DFT results

- ZnPt5P (No. 123): r²SCAN crystal density 16.96 g cm⁻³, energy relative to competing phases -44 meV/atom, cohesive energy 5.22 eV/atom, DOS(EF) 0.40 per eV per atom
- In2PdCa (No. 63): r²SCAN crystal density 6.87 g cm⁻³, energy relative to competing phases -42 meV/atom, cohesive energy 3.46 eV/atom, DOS(EF) 0.39 per eV per atom
- Sn4TlS8 (No. 12): r²SCAN+rVV10 crystal density 4.28 g cm⁻³, energy relative to competing phases 41 meV/atom, cohesive energy 3.62 eV/atom, DOS(EF) 0.23 per eV per atom
- YHf3N4 (Cmmm): r²SCAN crystal density 11.58 g cm⁻³, cohesive energy 7.20 eV/atom, DOS(EF) 0.255 per eV per atom
- Ta2Se (No. 194): r²SCAN+rVV10 crystal density 13.40 g cm⁻³, energy relative to competing phases 252 meV/atom, cohesive energy 6.74 eV/atom, DOS(EF) 0.46 per eV per atom
- NiNb4Si (No. 124): r²SCAN crystal density 7.96 g cm⁻³, cohesive energy 6.24 eV/atom, DOS(EF) 0.855 per eV per atom
- ordered CuGa0.5Al0.5SeS (No. 5): r²SCAN crystal density 4.62 g cm⁻³, energy relative to competing phases 30 meV/atom, cohesive energy 3.89 eV/atom
- Al2Ir3Pr (No. 191): r²SCAN crystal density 12.32 g cm⁻³, energy relative to competing phases 31 meV/atom, DOS(EF) 0.54 per eV per atom